Calculated properties

compound & symmetry & system & theory & result \\
\hline
kullerudite (NiSe2) & - & Pt_Ni defect, 1-in-8 replacement & r²SCAN & lattice constant a 4.928 Å; lattice constant b 6.027 Å; lattice constant c 3.680 Å; mean distance from the doped site to its 6 nearest neighbours 2.545 Å; change in volume per atom 1.949 % \\
Bi4Ti (101) & P4/mcc, tetragonal & 8.9 Å thick film & vdW-DF & work function 3.99 eV \\
AlSiY & I4_1md, tetragonal & neutral Si_Al defect, 30-atom supercell & HSE06 & density of states within about 0.4 eV of the Fermi level 0.261 states/eV per atom \\
wurtzite-derived BeN2Si & - & - & MS1 & theoretical widest gap near the Fermi level 5.819 eV; theoretical gap between filled and empty levels 5.819 eV \\
O8SSeTe2 & Cm, monoclinic & - & r²SCAN & volume 15.2 Å³ per atom \\
KRbCa2As2 & P4mm & - & r²SCAN & volume 34.3 Å³ per atom \\
Cd2CsRb3Sn2Te8 & P222, orthorhombic & - & LC-ωPBE & theoretical band gap 6.05 eV \\
Cd2HgSe4Zn & Amm2, orthorhombic & neutral V_Se defect (next to 2 Cd and 2 Zn), 32-atom supercell & PBEsol & theoretical widest gap near the Fermi level 0.612 eV; theoretical gap between filled and empty levels 0.612 eV \\